At the r2SCAN level, the (010) surface of La4Ga2O9 (space group P21/c) (ending in 2 Ga over 2 O, half a plane of O, 2 O and 2 La) shows an energy of filled surface states above the top of the valence band of 0.35 eV, an unoccupied surface-state depth (Ec − Ess) of 0.66 eV and a direction-averaged surface stress (tensile positive) of 0.5 N/m.
According to r2SCAN+rVV10 with HSE06 band edges, a lithium dopant on a magnesium site in La2MgZnTe5 (space group Cmc21, orthorhombic) has a transition level ε(0/-) measured from the VBM of 0.02 eV and a transition level ε(0/-) measured down from the CBM of 1.36 eV.
According to HSE06, the (010) surface of AgGaSeS (space group Cc, monoclinic) (outermost layer S, subsurface Ga, from the bulk band edges) has an ionization potential (IP) of 6.3 eV.
According to r2SCAN+U, the (110) surface of Ba2MnTeO6 (space group Fm-3m) (ending in 2 O over Ba2MnTeO2) has a change in distance of the outermost O atoms from the slab midplane on relaxation of -0.16 Å.
At the r2SCAN with HSE06 band edges level, an aluminum antisite on the silicon site in MgAl2SiN4 (space group I-42m, tetragonal) (remark: further charges may be stable) shows a transition level ε(0/-) measured from the VBM of 1.24 eV and a transition level ε(0/-) measured down from the CBM of 3.24 eV.
According to r2SCAN with HSE06 band edges, a magnesium dopant on an yttrium site in YSc3O6 (space group P21/m, monoclinic) (in the growth regime where the defect forms most readily) has a formation energy at the VBM for charge state +1 of 1.66 eV, a formation energy at the VBM for charge state 0 of 2.09 eV and a formation energy at the VBM for charge state -1 of 2.84 eV.
At the HSE06 level, interstitial oxygen adjacent to a germanium dopant on a lanthanum site in hexagonal lanthanum oxide (space group P-3m1, trigonal) (remark: the host may rearrange around Ge_La–O_i(-3)) shows an association energy (Ge_La (q = -1) + O_i (q = -2) -> (Ge_La-O_i) (q = -3), positive means attraction) of 0.59 eV.
According to r2SCAN with HSE06 band edges, a cobalt dopant on a copper site in Cu2CdGeSe2S2 (space group C2, monoclinic) (remark: further charges may be stable) has a transition level ε(+/0) measured from the VBM of 0.90 eV and a transition level ε(+/0) measured down from the CBM of 0.30 eV.
According to HSE06, the (101) surface of ZrP2S8 (space group P-4n2, tetragonal) (outermost layer half a layer of S, subsurface S, from the bulk band edges) has an ionization potential (IP) of 6.5 eV.
At the r2SCAN+rVV10 with HSE06 band edges level, a fluorine dopant on a sulfur site in P2S7 (space group P21/c, monoclinic) (4e site (0.45, 0.1, 0.62)) shows a transition level ε(+/-) measured from the VBM of 1.64 eV and a transition level ε(+/-) measured down from the CBM of 1.32 eV.
According to r2SCAN+rVV10, AgSeO3 (space group C2/m, monoclinic) has an exfoliation energy of 20.6 meV Å⁻², an energy of exfoliation of 50 meV atom⁻¹, a monolayer IP of 5.92 eV, a depth of the monolayer conduction band minimum below the vacuum level of 5.41 eV and a layer thickness between outermost atomic planes of 4.52 Å.
At the r2SCAN level, the neutral ytterbium vacancy in L12 YbIn3 (Yb-rich) shows a formation energy of 2.2 eV.
According to r2SCAN with HSE06 band edges, a beryllium dopant on an aluminum site in aluminum nitride (AlN) (space group P42/mnm, tetragonal) (remark: further charges may be stable) has a FWHM at 300 K of the luminescence from electron capture by a centre of charge 0 of 0.67 eV.
At the HSE06 level, the (110) surface of β-bismuth ferrite (outermost layer Bi, subsurface half a layer of O, O and O, from the bulk band edges) shows an ionization potential (IP) of 6.0 eV.
At the HSE06 level, the (011) surface of Cs2KTiF6 (space group Immm, orthorhombic) (outermost layer half a layer of K, subsurface Cs, from the bulk band edges) (remark: The ionisation energy lies outside the usual range, so it may be wrong) shows an ionization potential (IP) of 2.4 eV.
At the r2SCAN+rVV10 level, the (101) surface of ZrSnBi (space group P4/nmm, tetragonal) (outermost layer Bi, subsurface Sn) shows a direction-averaged surface stress (tensile positive) of 1.4 N/m.
According to r2SCAN with HSE06 band edges, a germanium antisite on the boron site in CaGe(BO3)2 (space group R-3, rhombohedral) (in the growth regime where the defect forms most readily) has a formation energy at the VBM for charge state +1 of -2.24 eV, a formation energy at the VBM for charge state 0 of 2.69 eV and a formation energy at the VBM for charge state -1 of 7.35 eV.
At the r2SCAN+rVV10 with HSE06 band edges level, an aluminum dopant on a tellurium site in Te2O3F2 (space group P-1, triclinic) (Wyck. 2i, x/a = 0.12, y/b = 0.4, z/c = 0.22) (remark: further charges may be stable) shows a no. of unpaired electrons for defect charge 0 of 1 and a no. of unpaired electrons for defect charge -1 of 0.00.
At the r2SCAN with HSE06 band edges level, interstitial O in magnesite (MgCO3) (space group R-3c) (remark: further charges may be stable) shows a no. of unpaired electrons for defect charge +1 of 1, a no. of unpaired electrons for defect charge 0 of 0.00 and a no. of unpaired electrons for defect charge -2 of 0.00.
According to r2SCAN, the (001) surface of PdSe (space group P42/m) (ending in Pd over 2 Se) has a work function φ of 5.4 eV.
According to r2SCAN, a titanium dopant on a magnesium site adjacent to a fluorine dopant on an oxygen site in magnesium oxide (MgO) has a transition level ε(3+/2+) measured from the VBM of 2.06 eV, a transition level ε(2+/+) measured from the VBM of 3.52 eV and a transition level ε(+/0) measured from the VBM of 5.31 eV.
At the r2SCAN+rVV10 level, the (010) surface of UTe4Br5 (space group P-1, triclinic) (outermost layer Br, subsurface Br, Br and Br) shows a direction-averaged surface stress (tensile positive) of 0.2 N/m.
At the HSE06 level, a magnesium dopant on a hafnium site adjacent to a carbon dopant on an oxygen site in baddeleyite-type hafnium oxide shows an association energy (C_O (q = +4) + Mg_Hf (q = -2) -> (C_O-Mg_Hf) (q = +2), positive means attraction) of 3.43 eV, an association energy (C_O (q = +3) + Mg_Hf (q = -2) -> (C_O-Mg_Hf) (q = +1), positive means attraction) of 2.60 eV, an association energy (C_O (q = +2) + Mg_Hf (q = -2) -> (C_O-Mg_Hf) (q = 0), positive means attraction) of 2.03 eV, an association energy (C_O (q = 0) + Mg_Hf (q = -2) -> (C_O-Mg_Hf) (q = -2), positive means attraction) of 0.46 eV and an association energy (C_O (q = -2) + Mg_Hf (q = -2) -> (C_O-Mg_Hf) (q = -4), positive means attraction) of -1.52 eV.
At the r2SCAN level, the (01-12) surface of SmAu3Al7 (space group R-3c, rhombohedral) (outermost layer half a layer of Al, subsurface Al and AuAl) shows a work function φ of 4.3 eV.
At the r2SCAN level, the (0001) surface of NiAs-type nickel(II) telluride (space group P63/mmc, hexagonal) (outermost layer half a layer of Te, subsurface Ni) shows a change in distance of the outermost Te atoms from the slab midplane on relaxation of -0.07 Å.
At the r2SCAN level, the (112) surface of YPt2Ge2 (space group P4/nmm, tetragonal) (outermost layer PtGe, subsurface Y2Pt2Ge2) shows a direction-averaged surface stress (tensile positive) of 1.8 N/m.
At the r2SCAN+rVV10 with HSE06 band edges level, the selenium vacancy in Sr6SeS5 (space group C2/m, monoclinic) (remark: further charges may be stable) shows a zero-phonon line energy E_ZPL for capture of an electron by the defect with charge +2 of 1.83 eV, a Franck–Condon shift for electron capture at charge +2 of 0.51 eV, a mean phonon energy ħω for electron capture at q = +2 of 23 meV, a Huang–Rhys factor S (lower bound, electron capture, q = +2) of 22.5, a classical barrier for nonradiative electron capture in the +2 charge state of 0.86 eV and an Eem (radiative e⁻ capture, initial charge +2) of 1.33 eV.
At the HSE06 level, the (111) surface of BaMgCoF6 (space group C2/c, monoclinic) (outermost layer F, subsurface Ba, from the bulk band edges) shows an E_vac − E_CBM of 1.1 eV.
At the r2SCAN level, a carbon interstitial adjacent to a substitutional tin impurity in silicon (Si) shows an association energy (Sn_Si (q = 0) + C_i (q = +1) -> (Sn_Si-C_i) (q = +1), positive means attraction) of 0.42 eV, an association energy (Sn_Si (q = 0) + C_i (q = 0) -> (Sn_Si-C_i) (q = 0), positive means attraction) of 0.41 eV and an association energy (Sn_Si (q = 0) + C_i (q = -1) -> (Sn_Si-C_i) (q = -1), positive means attraction) of 0.36 eV.
According to r2SCAN, the (10-10) surface of La5Ge3 (space group P63/mcm, hexagonal) (outermost layer LaGe, subsurface La and, on the other side, outermost layer La, subsurface La and Ge) has a surface energy averaged over both terminations of 0.89 J m-2 and an isotropic part of the mean tensile surface stress of 1.0 N/m.
At the r2SCAN+rVV10 level, Ni at infinite dilution in 1T-hafnium ditelluride (space group P-3m1, trigonal) (remark: it replaces Hf; with a chemical potential of -2.89 eV for the replaced atom) shows a solution energy E_sol (elemental solute reference) of 0.52 eV.
At the HSE06 level, interstitial scandium in scandium carbodiimide (Sc2(CN2)3) (space group R-3c, rhombohedral) shows a transition level ε(3+/2+) measured from the VBM of 2.85 eV, a transition level ε(3+/2+) measured down from the CBM of 1.81 eV, a transition level ε(2+/+) measured from the VBM of 2.93 eV, a transition level ε(2+/+) measured down from the CBM of 1.74 eV, a transition level ε(+/-) measured from the VBM of 3.91 eV and a transition level ε(+/-) measured down from the CBM of 0.76 eV.